Calculated properties

crystal & symmetry & functional & result \\
\hline
Li2Sc2TiS6 & C2/m & r2SCAN & average QTAIM charge of Li 0.91 e; average QTAIM charge of Sc 1.86 e; average QTAIM charge of Ti 1.92 e; average QTAIM charge of S -1.24 e \\
Ga3 Li2 O8 Sb1 & R$\bar{3}$m & r2SCAN & average QTAIM charge of Li 0.90 e; average QTAIM charge of Ga 1.97 e; average QTAIM charge of Sb 3.01 e; average QTAIM charge of O -1.34 e \\
MnAu2 & I4/mmm & r2SCAN & average QTAIM charge of Mn 1.05 e; average QTAIM charge of Au -0.52 e \\
F1 Gd1 Se1 & P4/nmm & r2SCAN & average QTAIM charge of Gd 2.04 e; average QTAIM charge of Se -1.19 e; average QTAIM charge of F -0.84 e \\
PdSnSe4 & P2/m & r2SCAN+rVV10 & average QTAIM charge of Pd 0.32 e; average QTAIM charge of Sn 1.34 e; average QTAIM charge of Se -0.41 e \\
Cr1 Mo1 O6 Sr2 & C2/m & r2SCAN+U & average QTAIM charge of Sr 1.63 e; average QTAIM charge of Cr 1.91 e; average QTAIM charge of Mo 2.61 e; average QTAIM charge of O -1.30 e \\
Cr1 O8 V1 Y2 & F222 & r2SCAN+U & average QTAIM charge of Y 2.31 e; average QTAIM charge of Cr 2.11 e; average QTAIM charge of V 2.29 e; average QTAIM charge of O -1.13 e \\
Au1 Cu2 Sb8 Y4 & I$\bar{4}$2m & r2SCAN & average QTAIM charge of Y 1.69 e; average QTAIM charge of Cu -0.15 e; average QTAIM charge of Au -0.88 e; average QTAIM charge of Sb -0.70 e \\
Eu1 Ge2 O7 Sc1 & C2 & r2SCAN & average QTAIM charge of Eu 2.17 e; average QTAIM charge of Sc 2.17 e; average QTAIM charge of Ge 2.49 e; average QTAIM charge of O -1.33 e \\
CuAlSe$_{2}$ (copper aluminium diselenide) & R3m & r2SCAN & average QTAIM charge of Cu 0.39 e; average QTAIM charge of Al 2.15 e; average QTAIM charge of Se -1.27 e \\
Y2Fe & C2/m & r2SCAN & average QTAIM charge of Y 0.98 e; average QTAIM charge of Fe -1.96 e \\
SrMg5Au3 & Cmcm & r2SCAN & average QTAIM charge of Sr 1.46 e; average QTAIM charge of Mg 1.46 e; average QTAIM charge of Au -2.91 e \\
Ca2 Sb1 Zn1 & Amm2 & r2SCAN+rVV10 & average QTAIM charge of Ca 1.37 e; average QTAIM charge of Zn -1.04 e; average QTAIM charge of Sb -1.70 e \\
Cr5 Mo4 & I4/mmm & r2SCAN & average QTAIM charge of Mo -0.21 e; average QTAIM charge of Cr 0.17 e \\
I1 Li1 O6 Pt1 & P$\bar{3}$1c & r2SCAN & average QTAIM charge of Li 0.93 e; average QTAIM charge of Pt 1.67 e; average QTAIM charge of I 3.48 e; average QTAIM charge of O -1.01 e \\
Ga4 Sr3 Zn2 & C2/m & r2SCAN & average QTAIM charge of Sr 1.38 e; average QTAIM charge of Zn -0.49 e; average QTAIM charge of Ga -0.79 e \\
ErMoO4Cl & C2/m & r2SCAN & average QTAIM charge of Er 2.27 e; average QTAIM charge of Mo 2.77 e; average QTAIM charge of O -1.08 e; average QTAIM charge of Cl -0.74 e \\
Ag1 Ge1 Sr1 & P$\bar{6}$m2 & r2SCAN & average QTAIM charge of Sr 1.40 e; average QTAIM charge of Ag -0.55 e; average QTAIM charge of Ge -0.85 e \\
Ag9 Mg2 Zn1 & P4/mmm & r2SCAN & average QTAIM charge of Mg 1.57 e; average QTAIM charge of Ag -0.38 e; average QTAIM charge of Zn 0.31 e \\
antifluorite magnesium germanide & Fm$\bar{3}$m & r2SCAN & average QTAIM charge of Mg 1.55 e; average QTAIM charge of Ge -3.10 e \\
Ge1 In1 Te1 & R$\bar{3}$m & r2SCAN+rVV10 & average QTAIM charge of In 0.66 e; average QTAIM charge of Ge -0.10 e; average QTAIM charge of Te -0.56 e \\
La1 Lu1 Ni2 Si4 & Amm2 & r2SCAN & average QTAIM charge of La 1.44 e; average QTAIM charge of Lu 1.69 e; average QTAIM charge of Ni -0.90 e; average QTAIM charge of Si -0.33 e \\
NiIr2Ge4 & C2/m & r2SCAN & average QTAIM charge of Ni -0.20 e; average QTAIM charge of Ir -0.77 e; average QTAIM charge of Ge 0.44 e \\
Ag1 B2 F8 Li1 & P$\bar{3}$m1 & r2SCAN & average QTAIM charge of Li 0.93 e; average QTAIM charge of Ag 0.85 e; average QTAIM charge of B 2.52 e; average QTAIM charge of F -0.85 e \\
Au3 Ga4 Mg1 Y2 & P$\bar{4}$m2 & r2SCAN & average QTAIM charge of Y 1.76 e; average QTAIM charge of Mg 1.55 e; average QTAIM charge of Au -1.51 e; average QTAIM charge of Ga -0.14 e \\
Ag4 La3 Si2 & C2/m & r2SCAN & average QTAIM charge of La 1.58 e; average QTAIM charge of Ag -0.71 e; average QTAIM charge of Si -0.95 e \\
Sr2Pd3O8 & C2/m & r2SCAN & average QTAIM charge of Sr 1.65 e; average QTAIM charge of Pd 1.48 e; average QTAIM charge of O -0.97 e \\
Cu4 Y5 Zr1 & P4/mmm & r2SCAN & average QTAIM charge of Y 1.40 e; average QTAIM charge of Zr -0.90 e; average QTAIM charge of Cu -1.52 e \\
Ga1 I6 In2 La1 & R3 & r2SCAN+rVV10 & average QTAIM charge of La 1.86 e; average QTAIM charge of In 0.66 e; average QTAIM charge of Ga 0.59 e; average QTAIM charge of I -0.63 e \\
AgCu2GeSe4 & I-42m & r2SCAN & average QTAIM charge of Ag 0.34 e; average QTAIM charge of Cu 0.47 e; average QTAIM charge of Ge 0.96 e; average QTAIM charge of Se -0.56 e \\
Au1 In4 Ir2 & R$\bar{3}$m & r2SCAN & average QTAIM charge of Ir -1.15 e; average QTAIM charge of Au -0.61 e; average QTAIM charge of In 0.73 e \\
Au2 P2 S6 & C2/m & r2SCAN+rVV10 & average QTAIM charge of Au 0.35 e; average QTAIM charge of P 1.46 e; average QTAIM charge of S -0.60 e \\